Calculated properties

We ran HSE06 on a tellurium-site vacancy in Y2TeSe2 (Immm) (remark: further charges may be stable) and found that its transition level above valence band (+2/+1) is 1.67 eV and its transition level below conduction band (+2/+1) is 0.47 eV.
We ran DD-RSH-CAM on hydrogen in an interstitial position in wurtsalt ZnZrN2 (P3m1) and found that its transition level above valence band (+1/-1) is 2.50 eV and its transition level below conduction band (+1/-1) is 0.89 eV.
When Si on P's site in BaP10 (Cmc21) (site 4a at 0 0.41 0.22) is calculated with DD-RSH-CAM (remark: further charges may be stable), the transition level above valence band (+1/0) is 0.80 eV, the transition level below conduction band (+1/0) is 1.24 eV, the transition level above valence band (0/-1) is 0.96 eV and the transition level below conduction band (0/-1) is 1.07 eV.
When Li on Zn's site in ZnSnAsP (I212121) is calculated with r²SCAN with HSE06 band edges, the transition level above valence band (0/-1) is 0.02 eV and the transition level below conduction band (0/-1) is 1.12 eV.